We ran PET-OMat-S (machine-learned potential) on monoclinic TaWSiGe$_{3}$ (C2) and found that its volume is 15.5 Å³/atom.

When Hf3Cr2In3 (Immm) is calculated with DFT (r2SCAN) (remark: not the ground state), the magnetic moment is 0.72 μB/atom.

We ran DFT (r2SCAN) on Ca2CrNbO6 (C2/m) and found that its largest spin moment on one atom is 2.772 μB.

When orthorhombic Co$_{2}$Ru$_{2}$NbTa (Imm2) is calculated with PET-OMat-S (machine-learned potential), the formation energy is -0.12 eV/atom.

When Nb4VRh5 (P4/mmm) is calculated with PET-OMat-S (machine-learned potential), the bulk modulus is 211 GPa.

We ran hybrid DFT (HSE06) on tetragonal In$_{2}$PdNi$_{5}$ (I4/mmm) (remark: doubtful) and found that its bulk modulus is 140 GPa.

We ran DFT (PBEsol) on orthorhombic InNi$_{5}$ (Cmmm) (spin polarization neglected) and found that its calculated band gap is 0.00 eV.

We ran DFT (r2SCAN) on tetragonal Mo$_{2}$PrSi$_{2}$C (P4/mmm) ((001) plane strained biaxially by -1.5%) and found that its strain normal to the (001) plane is 0.912 %.

When monoclinic Bi$_{2}$MgO$_{6}$ (C2/m) is calculated with MACE-MPA-0 (machine-learned potential), the shear modulus (Hill average) is 39.18 GPa, the Young's modulus (Hill average) is 102.7 GPa, the Poisson's ratio (Hill average) is 0.310, the longitudinal speed of sound in a polycrystal is 4.231 km/s, the transverse speed of sound in a polycrystal is 2.220 km/s and the elastic Debye temperature is 318.6 K.

We ran MACE-MPA-0 (machine-learned potential) on tetragonal ZnHg$_{2}$Te$_{3}$ (I4/mmm) and found that its shear modulus (Hill average) is 14.54 GPa, its Young's modulus (Hill average) is 39.11 GPa, its elastic constant C11 is 64.30 GPa, its elastic constant C12 is 36.05 GPa, its elastic constant C13 is 29.62 GPa and its elastic constant C33 is 59.75 GPa.

We ran DFT (r2SCAN) on orthorhombic PbPtO3 (Cmcm) (at the lattice parameters of BaPtO3) and found that its calculated smallest direct gap is 0.656 eV.

When monoclinic BiBa$_{2}$Sb$_{3}$Se$_{8}$ (Cm) is calculated with rSCAN (remark: doubtful: it includes the strain energy of another functional's geometry), the formation energy is -0.86 eV/atom.